DFT results

[r2SCAN meta-GGA] Ti3V13 (space group Amm2): mean atomic volume = 14.5 Å^3/atom
[r2SCAN meta-GGA] Y8Sn5P (space group I-4, #82): total spin moment (SOC included) = 0.79 μB per formula unit
[r2SCAN meta-GGA] Y2HfCu4Ge4 (space group Immm, #71): elastic stiffness C44 = 73.5 GPa, elastic stiffness C55 = 69.7 GPa, elastic stiffness C66 = 99.5 GPa
[r2SCAN meta-GGA] K2PtC2 (space group P-3m1, #164): electron occupation of the 3p subshell per potassium atom = 6.0, occupied K 3p band centre relative to the VBM = -14.30 eV, electron occupation of the 5d subshell per platinum atom = 9.0, occupied Pt 5d band centre relative to the VBM = -1.98 eV, electron occupation of the 2p subshell per carbon atom = 3.3, occupied C 2p band centre relative to the VBM = -3.90 eV
[r2SCAN shifted to the HSE06 gap] Sr2TbPaO6 (space group P2_1/c, #14): refractive index n (λ → ∞) = 1.89, high-frequency dielectric constant = 3.59, index of refraction at 589 nm = 1.92, long-wavelength Δn = 0.018, birefringence Δn at 589 nm = 0.019, V_d = 47
[r2SCAN+rVV10] K6InS4 (space group P6_3mc, #186): EFG V_zz (In) = 1.54 ×10²¹ V/m², asymmetry parameter η of the In EFG tensor = 0.00, In NQCC (absolute value) = 28.8 MHz, highest-frequency In NQR line = 4.79 MHz
[r2SCAN+U] Sr3CoRu2O9 (space group P-3m1, #164): mean Bader basin volume V_Bader of Sr = 15.8 Å³, mean Bader basin volume V_Bader of Co = 8.1 Å³, mean Bader basin volume V_Bader of Ru = 9.4 Å³, mean Bader basin volume V_Bader of O = 12.1 Å³
[r2SCAN meta-GGA] Fe4Pt5Al (space group P4/mmm): d ln μ/d ln V of the magnetic moment μ = 0.33, inverse volume compressibility = 214 GPa
[r2SCAN+U] Ba2CoSbO6 (space group I4/mmm): Co NQCC (absolute value) = 92.0 MHz, highest-frequency Co NQR line = 19.7 MHz, EFG V_zz (Sb) = 12.4 ×10²¹ V/m², asymmetry parameter η of the Sb EFG tensor = 0.00, Sb NQCC (absolute value) = 163 MHz, highest-frequency Sb NQR line = 48.8 MHz
[r2SCAN meta-GGA] Ta5Mn4Ru (space group P4/mmm, #123): mean atomic volume = 14.4 Å^3/atom
[r2SCAN meta-GGA] AuIr5S8 (space group F-43m, #216): electron occupation of the 5d subshell per gold atom = 9.5, centroid of the occupied Au 5d PDOS (E_F = 0) = -4.30 eV, electron occupation of the 5d subshell per iridium atom = 7.6, centroid of the occupied Ir 5d PDOS (E_F = 0) = -3.19 eV, electron occupation of the 3p subshell per sulfur atom = 4.4, centroid of the occupied S 3p PDOS (E_F = 0) = -5.03 eV
[r2SCAN + spin-orbit coupling] Ba2OsH6 (space group Fm-3m, #225): r2SCAN gap with SOC = 2.01 eV